gaseous MoOFCl, name: chlorofluorooxomolybdenum | ωB97M-V//ωB97X-D3(BJ) | energy of the relaxed cation relative to the cation at the neutral geometry: -0.40 eV | change in anion energy upon geometry optimization from the neutral structure: -0.10 eV